Within r²SCAN, Sc3AlO6 [Cmc21] is found to have a distance to the next valence band of 0.00 eV.
the rubidium gold hydride Rb2AuH3 [C2/c] was studied in r²SCAN, where its distance to the next valence band equals 0.00 eV.
SrSiTeO6 [P-31c] was studied in r²SCAN, where its distance to the next valence band equals 0.00 eV.
BeZnSi2P4 [I-4] was studied in r²SCAN, where its distance to the next valence band equals 0.00 eV.